DFT results

According to HSE06, K2Hg3Ge2Se8 in Aea2 has a calculated smallest valence-to-conduction band separation at the same k-point of 2.12 eV and a calculated E_g (with SOC) of 1.64 eV. At the HSE06 level, AgAlSnSe4 in I-4 shows a calculated smallest valence-to-conduction band separation at the same k-point of 2.10 eV and a calculated E_g (with SOC) of 1.99 eV. Experimentally, AgAlSnSe4 (tetragonal) has a band gap of 1.85 eV. At the B3LYP level, thortveitite-type In2Si2O7 shows a calculated smallest valence-to-conduction band separation at the same k-point of 4.89 eV, a volumetric mass density of 4.90 g/cm^3 and an E_compound − E_competing phases of -1 meV/atom. In experiments on it, the density is 5112 kg/m³. At the HSE06 level, ilmenite NaSbO3 in R-3 shows a calculated smallest valence-to-conduction band separation at the same k-point of 4.94 eV, a calculated E_g (with SOC) of 4.76 eV, a volumetric mass density of 4.90 g/cm^3 and an E_compound − E_competing phases of -102 meV/atom. Measurements on it find a band gap of 3.6 eV (ilmenite) and a density of 4.8 g/cm³ (powder, commercial grade, about 95% pure).